Compound  System  Method  Remark  CBM depth below vacuum [eV]
WMoO6  free-standing 2D crystal, +1% biaxial strain in its plane  r2SCAN meta-GGA  doubtful  8.76